Calculated properties

PBEsol on HSE06 geometries predicts that a Fe–Sn defect pair (Fe_Ga–Sn_Ga) in gallium nitride (charge +1, spin 5/2, about Cs symmetry, nucleus: Fe with 4 N at 1.95 to 1.99 Å, part of the defect and with the most spin) has a net spin on the atom (in its Voronoi cell) of 3.822 electrons.